Calculations on BaCaOS [Cmcm] with r2SCAN yield a calculated smallest direct gap of 2.635 eV.

With PBE+D3(BJ), we obtain for orthorhombic LiGeH₃O₃ [Pna2₁, no. 33] a volume of 10 Å³/atom.